First-principles data

- amorphous InGaZnO4 quenched at 3 K/ps, Zn atom (bonded to 4 O; 3.49 Å from the defect) at interstitial H (charge -1; as a hydroxyl; nearest metals Ga at 2.2 Å, In at 2.5 Å, Zn at 2.6 Å, Ga at 2.7 Å and Ga at 2.8 Å): r2SCAN (remark: such values missed their lab check; a learned potential made the glass; it may ionize in a larger cell; metals trap two of the electrons, and in HSE06 such forms are almost never as stable as charge +1; includes a lasting rearrangement of the glass; the sign means little, as η is near 1) quadrupole coupling C_Q of ⁶⁷Zn 30.6 MHz, field-gradient asymmetry η 0.91